Simulation summary

* SiAl2 in P-3m1, neutral Al-on-Si antisite, 27-atom cell: PBE DOS within ~0.4 eV of EF 0.418 states/eV per atom
* B2 ZnTi: optB88-vdW calculated VBM–CBM gap 0.0 eV
* Al5InPAs5 in Cm, No. 8, neutral In antisite on the Al site (site 3 of 5), 36-atom simulation cell: r²SCAN calculated widest gap in the density of states around EF 1.617 eV, calculated HOMO-LUMO gap 1.617 eV
* ordered Hf0.5Ti0.5Si2 in Amm2, No. 38, neutral Ti antisite on the Si site (site 3 of 4), 30-site supercell, all Δμ = 0 relative to the elemental phases: SevenNet-l3i5 (machine-learned potential) energy of formation 0.4 eV
* wurtzite Si0.5Ge0.5: optB88-vdW calculated widest gap in the density of states around EF 0.540 eV, calculated HOMO-LUMO gap 0.540 eV [experimental value: Si0.5Ge0.5 (alloy, amorphous): optical gap 1.45 eV (film, hydrogenated a-Si,Ge:H, about 50 at.% Ge, glow discharge, Tauc plot)]
* orthorhombic V2O5(010) surface in Pmmn, No. 59, film 5.8 angstroms in thickness: PBEsol mean NN distance 1.699 Å, slab thickness between the outermost nuclei 4.386 Å, smallest interatomic separation 1.599 Å
* hexagonal close-packed Os, neutral O interstitial defect, 36-atom simulation cell: PBEsol maximum atomic displacement in the host lattice 0.370 Å
* AgNaClBr(11-20) surface in R3m, No. 160, film 8.1 angstroms in thickness: PBEsol conduction band minimum below the vacuum level 3.2 eV